With revPBE, we obtain for the (010) surface of YSc2N3 (Immm) (7.0 Å film) an E_vac − E_CBM of 2.67 eV.

Calculations on the beryllium zinc oxide BeZnO2 (I-42d, tetragonal) with PBE yield an a of 4.300 angstrom and a c-axis lattice parameter of 8.013 angstrom.

Calculations on Ge4Si (C2/m, monoclinic) with PBEsol yield an atomic volume of 22.3 Å³/atom.

With rev-vdW-DF2, we obtain for an ultrathin sheet of CdTeMoO6 (P-421m, tetragonal) (2 layers) an E_vac − E_CBM of 5.17 eV.

Calculations on TiHfCN (R3m, rhombohedral) with RPBE yield a density of states within about 0.4 eV of the Fermi energy of 0.287 states/eV per atom.

With PBEsol, we obtain for Ge substituting for Si in NiSi2 (Fm-3m) (1 in 16) a density of states within about 0.4 eV of the Fermi energy of 0.289 states/eV per atom.

With PBE+D3(BJ), we obtain for a sheet of beta-GaSe (P63/mmc) (1 layer) an E_vac − E_CBM of 3.78 eV. In the lab, GaSe (phase not stated) shows an electron affinity of 3.35 eV.

Calculations on the (010) surface plane of lautite (CuAsS) (3.8 Å film) with PBE yield a mean nearest-neighbour (NN) spacing of 2.230 angstrom, a distance between the top and bottom atomic planes of the slab of 2.156 angstrom and a minimum distance between any two atoms of 2.205 angstrom.